Q: What does BEEF-vdW give for the (0001) surface of Mg2In7 (P-31m) (21.9 Å film) (remark: doubtful: it includes the strain energy of another functional's geometry)?
A: The specific surface energy is 0.41 J m⁻².

Task: estimate the DFT (PBEsol) result for a neutral Ga vacancy (5-fold site) in Ba2Zn4Ga3Si (P-4m2) (30-atom cell, from the pure elements).
Answer: ΔEf 1.59 eV

Task: estimate the DFT (PBEsol) result for the (11-20) surface of CsLaTe2 (R3m, no. 160) (11.7 Å thick film).
Answer: electron affinity (EA) 2.65 eV

Task: estimate the HSEsol result for Cm3CdO4 (Pm-3m) (remark: not the ground state; doubtful).
Answer: theoretical band gap Eg 0.00 eV

Task: estimate the MACE-MPA-0 (machine-learned potential) result for CdHgOSe (Pca21, no. 29).
Answer: minimum optical phonon frequency ω_min at the Γ point (imaginary modes negative) 27.55 1/cm

Task: estimate the WC result for Cu8Li5Zn (C2/m, no. 12) (remark: doubtful: it includes the strain energy of another functional's geometry).
Answer: formation enthalpy -0.01 eV atom⁻¹

Q: What does rVV10 give for selenium substituting for sulfur (site 3 of 6) in S3Sn2Te (P3m1, no. 156) (1/18 substitution)?
A: The density of states within about 0.4 eV of the Fermi energy is 0.320 states/eV per atom.

Task: estimate the DFT (PBEsol) result for the (100) surface of Al2TiV (I4/mmm, no. 139) (7.7 Å thick film).
Answer: WF 4.26 eV